First-principles data

According to LDA, cubic Y2ZnCu [#225] (remark: doubtful: it includes the strain energy of another functional's geometry) has a mixing enthalpy with respect to Pm-3m YZn and Pm-3m YCu of 14.37 meV/atom.